Calculated properties

crystal & space group & method & remark & mh* (harmonic average over directions) [m_0] \\
\hline
hexagonal ordered Rb2K0.5Na0.5Sb & P-6m2 & r2SCAN+D4 & doubtful & 1.409 \\